Simulation summary

Task: estimate the HSE06 at r²SCAN's lattice result for a defect pair of Ge substituting for Ga and Mg substituting for Ga in wurtzite gallium nitride (No. 186) (charge 0, C1 symmetry).
Answer: average Mg–N bond length over 4 bonds to the defect Mg 2.043 Å